{"formula": "BiCs2LiO4", "sg": "P21/m", "xc": "DFT-r2SCAN", "magnetic moment [μB/atom]": 0.00}
{"formula": "hafnium digermanide", "sg": "Cmcm", "xc": "DFT-r2SCAN", "magnetic moment [μB/atom]": 0.00}
{"formula": "BaPtS2", "sg": "P4/mbm", "xc": "r2SCAN+rVV10", "magnetic moment [μB/atom]": 0.00}
{"formula": "titanium pyroarsenate", "sg": "C2", "xc": "r2SCAN+D4", "magnetic moment [μB/atom]": 0.00}
{"formula": "AlF6In3", "sg": "Pnnm", "xc": "DFT-r2SCAN", "magnetic moment [μB/atom]": 0.00}
{"formula": "CCa3Cl", "sg": "Pm-3m", "xc": "DFT-r2SCAN", "magnetic moment [μB/atom]": 0.00}
{"formula": "La4O5Te", "sg": "I-4m2", "xc": "DFT-HSE06", "magnetic moment [μB/atom]": 0.00}
{"formula": "GeOsSe", "sg": "P21/c", "xc": "r2SCAN+rVV10", "magnetic moment [μB/atom]": 0.00}
{"formula": "monoclinic nitrogen tetroxide", "xc": "r2SCAN+D4", "magnetic moment [μB/atom]": 0.00}
{"formula": "NbO5Ta", "sg": "Cm", "xc": "PBE+D3", "magnetic moment [μB/atom]": 0.00}
{"formula": "BiPb3ScTh3", "sg": "R3m", "xc": "DFT-r2SCAN", "magnetic moment [μB/atom]": 0.00}
{"formula": "CuSnNbS5", "sg": "P21/m", "xc": "r2SCAN+rVV10", "magnetic moment [μB/atom]": 0.00}
{"formula": "titanium monoxide", "sg": "Pm-3m", "xc": "DFT-r2SCAN", "magnetic moment [μB/atom]": 0.20}
{"formula": "B2DyNa3O6", "sg": "P212121", "xc": "DFT-r2SCAN", "remark": "4f moments left out", "magnetic moment [μB/atom]": 0.00}
{"formula": "Ag2HoTl", "sg": "Fm-3m", "xc": "DFT-PBEsol", "remark": "4f moments left out", "magnetic moment [μB/atom]": 0.00}
{"formula": "P2ScTi", "sg": "R-3m", "xc": "r2SCAN+rVV10", "magnetic moment [μB/atom]": 0.00}
{"formula": "zirconium tritelluride", "sg": "Pmmn", "xc": "r2SCAN+D4", "magnetic moment [μB/atom]": 0.00}
{"formula": "RbCd2", "sg": "Imma", "xc": "DFT-r2SCAN", "magnetic moment [μB/atom]": 0.00}
{"formula": "B3BiS6", "sg": "R3", "xc": "r2SCAN+rVV10", "magnetic moment [μB/atom]": 0.00}
{"formula": "Mo3Re", "sg": "Pm-3n", "xc": "DFT-r2SCAN", "magnetic moment [μB/atom]": 0.00}
{"formula": "AsTeY2", "sg": "R-3m", "xc": "DFT-r2SCAN", "magnetic moment [μB/atom]": 0.00}
{"formula": "Al11Re4", "sg": "P-1", "xc": "r2SCAN+rVV10", "magnetic moment [μB/atom]": 0.00}
{"formula": "BCSc", "sg": "P-6m2", "xc": "r2SCAN+rVV10", "magnetic moment [μB/atom]": 0.00}
{"formula": "Cs2HgNiCl6", "sg": "I4/mmm", "xc": "r2SCAN+rVV10", "magnetic moment [μB/atom]": 0.00}